formula  symmetry  case  theory  remark  result
Zr3ZnIn2  P4/mmm  -  DFT-HSE06  doubtful: it includes the strain energy of another functional's geometry  enthalpy of formation -0.35 eV atom⁻¹
Pb2MgSn2Se5  R-3m  -  DFT-PBEsol  -  cell volume per atom 26.1 Å³ per atom
ordered Hf0.8Zr0.2Se2  -  free-standing 2D crystal, +0.75% in-plane biaxial strain  DFT (LDA)  -  E_vac − E_CBM 5.25 eV
Sc5SiS4  I4/m, #87  -  DFT-PBEsol  -  cell volume per atom 17.6 Å³ per atom
Sn3AgNi4Ca2  P-4m2, #115  -  DFT-PBEsol  -  cell volume per atom 18.9 Å³ per atom
Re2HfS3Se2Te  Cm, #8  biaxial ε_∥ = -2.4%, (001) plane  rev-vdW-DF2  -  calculated E_gap 0.45 eV
C34H42N6NiS4  P-1, #2  at a pressure of 2 GPa  vdW-DF3-opt1  doubtful: the cell isn't fully relaxed  calculated E_gap 0.46 eV
HgBa2S3  Pnma, #62  -  evGW0@r2SCAN  -  calculated direct gap E_g,dir 2.624 eV